DFT results

the reaction cyclo[SiSiSi]* → SiSiSi* on Mo(321)
functional: optB88-vdW//rev-vdW-DF2
remark: the same calculation in rev-vdW-DF2 missed its lab check; an adsorbate's atoms are at most weakly bonded to each other; the saddle has no imaginary mode on a rigid slab
activation barrier from the adsorbed reactant: 0.07 eV

reaction cod* → cyclo[CH2CH2CHCHCH2CHCHCH]* + H* on Al-terminated θ-CuAl2(001), cod: 1,5-cyclooctadiene
functional: optB88-vdW//rev-vdW-DF2
remark: the same calculation in rev-vdW-DF2 missed its lab check
activation barrier from the adsorbed reactant: 1.14 eV
energy of the transition state relative to the gas-phase reactant: -0.23 eV

elementary step MoO(NH)Cl* → MoONCl* + H* on β-Mo2N(001) (Mo/N termination)
functional: RPBE//rev-vdW-DF2
activation barrier from the adsorbed reactant: 0.97 eV

reaction Ru(dmbd)(CO)3* → Ru(dmbd)(CO)2* + CO* on Ru(0001) precovered with 1.3 dmbd per nm², 1.59 nm² cell, dmbd: 2,3-dimethylbutadiene
functional: optB88-vdW//rev-vdW-DF2
remark: the same calculation in rev-vdW-DF2 missed its lab check on clean surfaces' barriers; a ligand is bound by another atom than usual
activation barrier from the adsorbed reactant: 0.10 eV

reaction AlH2(acac)* → AlH(acac)* + H* on Al/Sc-terminated Al3Sc(111), acac: acetylacetonate
functional: RPBE//rev-vdW-DF2
remark: the reactant is unbound in this method, so this means little
activation barrier from the adsorbed reactant: 0.05 eV

reaction CN* → C* + N* on N/Ti-terminated TiN(100)
functional: r2SCAN+rVV10//rev-vdW-DF2
remark: the same calculation in rev-vdW-DF2 missed its lab check; a much lower path may exist
activation barrier from the adsorbed reactant: 3.60 eV

decomposition of surface-bound SiBr2(CH3)2 to surface-bound SiBr(CH3)2 and bromine adatom on W(110)
functional: rev-vdW-DF2
remark: this method missed its lab check; the barrier may be too low, as DFT didn't follow the whole path
activation barrier from the adsorbed reactant: 0.27 eV
energy of the transition state relative to the gas-phase reactant: -0.63 eV

elementary step Rh(CH2CHCH2)(CO)2* + * → Rh(CO)2* + CH2CHCH2* on Rh(211)
functional: RPBE//rev-vdW-DF2
remark: an earlier saddle may be higher; the top lies below the separated reactants or products
activation barrier from the adsorbed reactant: -0.15 eV
energy of the transition state relative to the gas-phase reactant: -2.45 eV

Al(C2H5)Cl* → Al(C2H5)* + Cl* on Al/Ir-terminated IrAl(110)
functional: optB88-vdW//rev-vdW-DF2
remark: the same calculation in rev-vdW-DF2 missed its lab check
activation barrier from the adsorbed reactant: 0.23 eV

reaction cyclo[C(CH3)N(CH3)SiHN(CH3)]* → SiHN(C(CH3)(NCH3))(CH3)* on Ir(111)
functional: r2SCAN+rVV10//rev-vdW-DF2
remark: the same calculation in rev-vdW-DF2 missed its lab check
activation barrier from the adsorbed reactant: 0.88 eV

the reaction Ta((CH3)3CN)(N(CH3)2)3(NH)* → Ta((CH3)3CN)(N(CH3)2)3* + NH* on N-terminated ε-TaN(10-11)
functional: rev-vdW-DF2
remark: this method missed its lab check; the saddle has no imaginary mode on a rigid slab; the barrier may be too low, as DFT didn't follow the whole path
activation barrier from the adsorbed reactant: 0.21 eV

the reaction CH3C* → CH2C* + H* on Si-terminated TiSi(210) (axes b < c < a)
functional: optB88-vdW//rev-vdW-DF2
remark: the same calculation in rev-vdW-DF2 missed its lab check
activation barrier from the adsorbed reactant: 0.64 eV

conversion of the ring species cyclo[C(CHCH3)CHCHCHCH]* to cyclo[C(CHCH3)CCHCHCH]* with release of H* onto Ni/Si-terminated NiSi(111)
functional: optB88-vdW//rev-vdW-DF2
remark: the same calculation in rev-vdW-DF2 missed its lab check; the surface itself rearranges
activation barrier from the adsorbed reactant: 1.83 eV
energy of the transition state relative to the gas-phase reactant: -0.52 eV

surface step SiF2N(CH3)2(ads) → SiFN(CH3)2(ads) + F(ads) on CsCl-structured RuSi(110) with mixed Ru/Si termination
functional: RPBE//rev-vdW-DF2
activation barrier from the adsorbed reactant: 0.66 eV

the reaction Ti(N(CH3)2)Cl* → TiCl* + N(CH3)2* on Si-terminated C54-TiSi2(111)
functional: RPBE//rev-vdW-DF2
remark: the top lies below the separated reactants or products
activation barrier from the adsorbed reactant: 0.02 eV

SiClF3* → SiClF2* + F* on the Si-terminated tetragonal MoSi2(112) surface
functional: r2SCAN+rVV10//rev-vdW-DF2
remark: the same calculation in rev-vdW-DF2 missed its lab check; only an estimate, as no saddle converged
activation barrier from the adsorbed reactant: 0.87 eV
energy of the transition state relative to the gas-phase reactant: 0.56 eV

the reaction CCHC(CHC)CHC* → CCHCCHC* + CHC* on Co(0001)
functional: rev-vdW-DF2
remark: this method missed its lab check
activation barrier from the adsorbed reactant: 1.10 eV

SiH3* → SiH2* + H* on the Si-terminated Mo5Si3(110) surface
functional: RPBE//rev-vdW-DF2
activation barrier from the adsorbed reactant: 0.56 eV

the reaction CH2NC* → CH2* + CN* on Si-terminated IrSi(011) (axes b < a < c)
functional: r2SCAN+rVV10//rev-vdW-DF2
remark: the same calculation in rev-vdW-DF2 missed its lab check
activation barrier from the adsorbed reactant: 1.45 eV

decomposition of surface-bound Al(CH3)3I to surface-bound Al(CH3)3 and iodine adatom on Cu(111)
functional: optB88-vdW//rev-vdW-DF2
remark: the same calculation in rev-vdW-DF2 missed its lab check; an adsorbate has partly split; only an estimate, as no saddle converged
activation barrier from the adsorbed reactant: 0.08 eV

bond scission step SiHN(C(CH3)(NCH3))(CH3)* → SiN(C(CH3)(NCH3))(CH3)* + H* on the Si termination of NiSi2(111)
functional: rev-vdW-DF2
remark: this method missed its lab check
activation barrier from the adsorbed reactant: 0.45 eV

CH3CH(CH)CH3* → CH3CH(C)CH3* + H* on Al/Co-terminated CoAl(110)
functional: rev-vdW-DF2
remark: this method missed its lab check
activation barrier from the adsorbed reactant: 0.01 eV

elementary step Co(CH2CHCH2)(CO)* + * → Co(CO)* + CH2CHCH2* on Si-terminated CoSi2(111)
functional: optB88-vdW//rev-vdW-DF2
remark: the same calculation in rev-vdW-DF2 missed its lab check
activation barrier from the adsorbed reactant: 0.49 eV

Al(CH3CH(CH2)CH3)2Cl* → Al(CH3CH(CH2)CH3)Cl* + CH3CH(CH2)CH3* on the Al-terminated RuAl(100) surface
functional: rev-vdW-DF2
remark: this method missed its lab check
activation barrier from the adsorbed reactant: 0.82 eV
energy of the transition state relative to the gas-phase reactant: -1.22 eV